Simulation summary

crystal & space group & case & method & result \\
\hline
InLiO & #123 & - & PBE & near-Fermi-level density of states (DOS, window half-width ≈ 0.4 eV) 0.158 states/eV per atom \\
Nb5N6 & P63/mcm & -1.5% biaxial strain in the (10-10) plane & PBE & near-Fermi-level density of states (DOS, window half-width ≈ 0.4 eV) 0.286 states/eV per atom; strain-induced change in total energy 8.996 meV/atom; average in-plane normal stress (+ tensile, − compressive) -8.475 GPa \\